First-principles data

Q: What does HSE06+D3(BJ) give for C10H8Br2Cl2N2Pt in P-1 (at 2 GPa)?
A: The wavenumber of the lowest-lying optical phonon at the Brillouin zone centre (negative if imaginary) is 46.83 cm-1.

Task: estimate the GGA-PBEsol result for Hf4Nb4Mo in I4/mmm (-2.4% uniaxial strain along [100]).
Answer: average DOS within approximately ±0.2 eV of the Fermi level 1.493 states/eV per atom, strain energy E_s 5.168 meV per atom and uniaxial stress σ (positive in tension) -3.517 GPa